Simulation summary

Ni1 Pt1 Rh1 Sc1 (space group #47)
functional: r2SCAN
magnetisation: 0.21 T
spin polarisation at Fermi level: -39 %

Au1 In2 La3 (space group #123)
functional: r2SCAN
magnetisation: 0.022 T
spin polarisation at Fermi level: 14 %

Ag2MnAsSe4 (space group I-4)
functional: r2SCAN+rVV10
magnetisation: 0.23 T
spin polarisation at Fermi level: 21 %

Al1 Fe3 Mn1 (space group #14)
functional: r2SCAN
magnetisation: 2.01 T
spin polarisation at Fermi level: -29 %

Eu5 S12 Sn3 (space group #26)
functional: r2SCAN
magnetisation: 0.83 T
spin polarisation at Fermi level: 100 %

Mn5 Ru3 (space group #65)
functional: r2SCAN
magnetisation: 0.36 T
spin polarisation at Fermi level: 24 %

Y2AgC (space group P21/m)
functional: r2SCAN
magnetisation: 0.10 T
spin polarisation at Fermi level: 61 %

Co1 In1 Nb1 Rh1 (space group #216)
functional: r2SCAN
magnetisation: 0.37 T
spin polarisation at Fermi level: 100 %